Simulation summary

* Ca3PbS4 in I4/mmm: a fit to the RPA's screening (on r2SCAN's bands) screening parameter 1.24 Å⁻¹
* Li3Mg2ZnAs3 in I-4m2: a fit to the RPA's screening (on r2SCAN's bands) screening parameter 1.15 Å⁻¹
* Cd2ZnSe2S in Cmc2_1: a fit to the RPA's screening (on r2SCAN's bands) screening parameter 1.21 Å⁻¹
* GeOsSe in Pmn21: a fit to the RPA's screening (on r2SCAN's bands) screening parameter 1.41 Å⁻¹
* Be2AlF7 in C2: a fit to the RPA's screening (on r2SCAN's bands) screening parameter 1.52 Å⁻¹
* KNaCuAsS4 in I-4: a fit to the RPA's screening (on r2SCAN's bands) screening parameter 1.20 Å⁻¹
* BaSrSi in Pnma: a fit to the RPA's screening (on r2SCAN's bands) screening parameter 1.12 Å⁻¹
* CuAlSi2As4 in I-4: a fit to the RPA's screening (on r2SCAN's bands) screening parameter 1.22 Å⁻¹